Calculated properties

Compound, Space group, Functional, Formation energy from the elements [eV atom⁻¹]
lutetium yttrium molybdenum oxide Lu8Y7MoO24, #164, r²SCAN0, -3.69
strontium calcium manganese oxide SrCaMnO4, #107, r²SCAN, -2.78